DFT results

compound & symmetry & system & theory & remark & ¹⁴N isotropic hyperfine coupling constant [MHz] & ¹⁴N anisotropic hyperfine constant b (A∥ = a + 2b) [MHz] \\
\hline
wurtzite AlN & P63mc & K on Al's site, charge +1, spin 3/2, about C3v symmetry, nucleus: N with 4 Al at 1.86 to 1.90 Å, 2.77 Å from the atom with the most spin, mean of 6 alike & r2SCAN on HSE06 geometries & a state with opposed spins is lower; the ground state is unsure; in a test radical the isotropic part was over 25% off the all-electron value & 1.83 & 1.01 \\